## calcium scandium indium oxide Ca2Sc3InO8 (space group Cm, no. 8)
r²SCAN results
volume per atom: 12.0 A^3/atom